[r²SCAN+rVV10] clean c-TaN(100), distorted, reaction Ru(EtCp)(dmpd) → Ru(EtCp)* + dmpd* (Ru(EtCp)(dmpd) = (2,4-dimethylpentadienyl)(ethylcyclopentadienyl)ruthenium), A = 1.54 nm² per cell (remark: a structure isn't fully relaxed; an unconfirmed saddle; the ideal slab's distortion is peculiar to this cell): Bader charge of the reacting Ta atom at the transition state = 2.01 e, Bader charge of the reacting Ru atom at the transition state = 0.53 e